Calculated properties

Q: What does r2SCAN meta-GGA give for RbUSbO6 (space group P41)?
A: The bulk modulus is 80 GPa.

Task: estimate the r2SCAN meta-GGA result for Ti$_{2}$HfN$_{3}$ (space group P-3m1, no. 164).
Answer: bulk modulus 277 GPa

Task: estimate the r²SCAN+rVV10 result for MgGe$_{3}$Te$_{4}$ (space group Cm, no. 8).
Answer: bulk modulus 41 GPa

Task: estimate the r²SCAN+rVV10 result for high-temperature hexagonal Al$_{2}$BaO$_{4}$.
Answer: bulk modulus 97 GPa